{"formula": "tetragonal Cu₃AgCl₄", "sg": "No. 121", "case": "+1.6% biaxial strain in the (001) plane", "xc": "GFN1-xTB (tight binding)", "computed minimum direct band gap [eV]": 1.671}
{"formula": "tetragonal Na₂Mg₂AsSb", "sg": "No. 99", "xc": "N12", "elastic-constant Debye temperature T_D [K]": 282.9}
{"formula": "hexagonal Fr₆S₂IBr", "sg": "No. 187", "xc": "HSE", "electron effective mass [m₀]": 0.32}
{"formula": "hexagonal chromium diarsenide (CrAs₂)", "sg": "No. 194", "xc": "GGA-PBEsol", "frequency of the lowest Γ-point optical mode (negative values denote imaginary frequencies) [cm^-1]": 66.52}
{"formula": "rhombohedral Ti₂B", "sg": "No. 160", "xc": "MACE-MPA-0 (machine-learned potential)", "formation energy from the elements [eV per atom]": -0.44}
{"formula": "trigonal Li₂BaCaSb₂", "sg": "No. 164", "xc": "MACE-MPA-0 (machine-learned potential)", "highest zone-center phonon frequency of the computed cell [cm^-1]": 352.1}
{"formula": "cubic hafnium trialuminide (HfAl₃)", "sg": "No. 221", "case": "at 12 GPa", "xc": "HISS", "electronic DOS in a window of about ±0.2 eV centered on the Fermi energy [states/eV per atom]": 0.383, "average Fermi velocity [10⁵ m/s]": 8.615}
{"formula": "tetragonal LaNiAl₃", "sg": "No. 107", "xc": "optB88-vdW", "frequency of the lowest Γ-point optical mode (negative values denote imaginary frequencies) [cm^-1]": 96.27}
{"formula": "tetragonal Pd₈Te", "sg": "No. 139", "case": "-1% uniaxial strain along [001]", "xc": "PET-OMat-S (machine-learned potential)", "frequency of the lowest Γ-point optical mode (negative values denote imaginary frequencies) [cm^-1]": 64.29}
{"formula": "Sr4O2SBr2", "sg": "C2/m", "xc": "r²SCAN", "electron effective mass [m₀]": 0.38}
{"formula": "orthorhombic Sc₂Ni₂Zn", "sg": "No. 71", "xc": "MACE-MPA-0 (machine-learned potential)", "bulk modulus B_0 [GPa]": 95}
{"formula": "orthorhombic Ca₂Au₄ZnGaIn₂", "sg": "No. 21", "case": "on the lattice of Ba2Au4ZnGaIn2", "xc": "PBEsol+SOC", "electronic DOS in a window of about ±0.2 eV centered on the Fermi energy [states/eV per atom]": 0.506}